First-principles data

## ZrF4 (amorphous), reaction Zr(C2H5)* + F* + C2H6(g) → Zr(C2H5)2* + HF(g) at a top Zr atom (originally bonded to 6 F), 1.39 nm^2 surface supercell
HSE06-D3(BJ)//r2SCAN+rVV10 results
remark: not checked against measurements; one site of one small amorphous model
energy change on ligand uptake: 2.46 eV

## HfF4 surface with (-111) orientation, reaction Hf(NMe2)2* + F* + Ga(NMe2)3(g) → Hf(NMe2)3* + GaF(NMe2)2(g) at a top Hf atom (originally bonded to 6 F), 1.78 nm^2 surface supercell
rev-vdW-DF2//r2SCAN+rVV10 results
remark: not checked against measurements; a state may be metastable
energy change on ligand uptake: 0.46 eV

## NiF2 surface with (110) orientation, reaction Ni* + F* + HBr(g) → NiBr* + HF(g) at a top Ni atom (originally bonded to 5 F), 1.20 nm^2 surface supercell
RPBE//r2SCAN+rVV10 results
remark: not checked against measurements; a state may be metastable
energy change on ligand uptake: 0.16 eV

## alpha-AlF3 (01-12), 6-fold coordinated site, reaction Al* + NH3(g) → Al(NH3)* at a top Al atom (originally bonded to 6 F), 1.92 nm^2 surface supercell
r2SCAN+rVV10 results
remark: not checked against measurements; a state may be metastable
energy change on ligand uptake: -1.89 eV

## fivefold site of GaF3(01-12), reaction Ga* + F* + H2O(g) → Ga(OH)* + HF(g) at a top Ga atom (originally bonded to 5 F), 2.01 nm^2 surface supercell
RPBE//r2SCAN+rVV10 results
remark: not checked against measurements
energy change on ligand uptake: -0.17 eV

## CoCl2(10-14) surface with one added formula unit of CoCl2, reaction Co(NH3)* + NH3(g) → Co(NH3)2* at the added Co atom (originally bonded to 4 Cl), 1.49 nm^2 surface supercell
RPBE//r2SCAN+rVV10 results
remark: not checked against measurements; its electronic state is in doubt
energy change on ligand uptake: -0.20 eV

## fluorinated (-111) facet of m-HfO2 carrying 18.3 F per square nanometre, reaction Hf* + NMe3(g) → Hf(NMe3)* at a top Hf atom (originally bonded to 6 F; already out on the surface, 6.3 Å from its lattice site), with surface reconstruction, 1.31 nm² surface cell
ωB97M-V//r2SCAN+rVV10 results
remark: not checked against measurements; the surface has many rebuilt forms, and lower ones may exist; the surface is metastable, as it has a lower form
energy change on ligand uptake: -2.02 eV

## SnF4 surface with (001) orientation, reaction SnI* + F* + HI(g) → SnI2* + HF(g) at a top Sn atom (originally bonded to 6 F), 1.65 nm^2 surface supercell
ωB97M-V//r2SCAN+rVV10 results
remark: not checked against measurements; a state may be metastable
energy change on ligand uptake: 0.79 eV

## (111)-oriented CuO with a clean surface, reaction Cu* + H(Me2amd)(g) → Cu(Me2amd)* + H* (on O) (Me2amd = N,N'-dimethylacetamidinate) at a top Cu atom (originally bonded to 3 O), 1.39 nm^2 surface supercell
RPBE//r2SCAN+rVV10 results
remark: not checked against measurements; its electronic state is in doubt; r2SCAN+rVV10 distorts this crystal's cell
energy change on ligand uptake: -0.57 eV

## bare α-Al2O3(0001), reaction AlCl3(PEt3)* + PEt3(g) → AlCl3(PEt3)2* at a top Al atom (originally bonded to 3 O), 1.37 nm² cell
r2SCAN+rVV10 results
remark: not checked against measurements; a state may be metastable; crowded by its periodic images
energy change on ligand uptake: -0.58 eV

## ZnF2(110) surface with one added formula unit of ZnF2, reaction ZnBr* + F* + HBr(g) → ZnBr2* + HF(g) at the added Zn atom (originally bonded to 5 F), 1.65 nm^2 surface supercell
r2SCAN+rVV10 results
remark: not checked against measurements
energy change on ligand uptake: -0.42 eV

## BaF2 surface with (111) orientation, reaction Ba(Me2amd)* + F* + H(Me2amd)(g) → Ba(Me2amd)2* + HF(g) (Me2amd = N,N'-dimethylacetamidinate) at a top Ba atom (originally bonded to 7 F), 1.48 nm^2 surface supercell
rev-vdW-DF2//r2SCAN+rVV10 results
remark: not checked against measurements
energy change on ligand uptake: 1.21 eV

## HfOF2 (amorphous), reaction Hf(NMe2)2* + F* + Ga(NMe2)3(g) → Hf(NMe2)3* + GaF(NMe2)2(g) at a top Hf atom (originally bonded to 6 F), 1.39 nm^2 surface supercell
ωB97M-V//r2SCAN+rVV10 results
remark: not checked against measurements; one site of one small amorphous model
energy change on ligand uptake: 0.46 eV

## CuCl surface with (110) orientation, reaction Cu* + CH3CN(g) → Cu(CH3CN)* at a top Cu atom (originally bonded to 3 Cl), 1.60 nm^2 surface supercell
RPBE//r2SCAN+rVV10 results
remark: not checked against measurements; the whole slab distorted, so it may not be the real surface
energy change on ligand uptake: -0.31 eV

## clean In2O3(111) surface of the bixbyite phase, reaction InCl3(CO)* + CO(g) → InCl3(CO)2* at a top In atom (originally bonded to 5 O), 1.78 nm^2 surface supercell
r2SCAN+rVV10 results
remark: not checked against measurements; a state may be metastable
energy change on ligand uptake: -0.49 eV

## amorphous HfF4, reaction Hf(NMe2)2* + F* + Ga(NMe2)3(g) → Hf(NMe2)3* + GaF(NMe2)2(g) at a top Hf atom (originally bonded to 6 F), 1.39 nm² cell
RPBE//r2SCAN+rVV10 results
remark: not checked against measurements; a state may be metastable; one site of one small amorphous model
energy change on ligand uptake: 1.24 eV